DFT results

At the r2SCAN level, ordered CaMg$_{0.2}$Zn$_{0.8}$ in #123 shows an ε″ (interband, 3 eV) of 5.3 and an ε″ (interband, 5 eV) of 3.3.
At the r2SCAN level, ScNb2C3 in Pnma shows an ε″ (interband, 3 eV) of 15 and an ε″ (interband, 5 eV) of 11.
At the r2SCAN level, AgZn2Al in R-3m shows an ε″ (interband, 0.5 eV) of 90, an ε″ (interband, 0.75 eV) of 67, an ε″ (interband, 1 eV) of 67, an ε″ (interband, 1.25 eV) of 46, an ε″ (interband, 1.5 eV) of 36 and an ε″ (interband, 2 eV) of 25.
According to r2SCAN, Ca3MgSc3Se8 in R-3m has an ε″ (interband, 0.5 eV) of 0.19, an ε″ (interband, 0.75 eV) of 0.11, an ε″ (interband, 1 eV) of 1.0, an ε″ (interband, 1.25 eV) of 0.26, an ε″ (interband, 1.5 eV) of 0.14 and an ε″ (interband, 2 eV) of 0.28.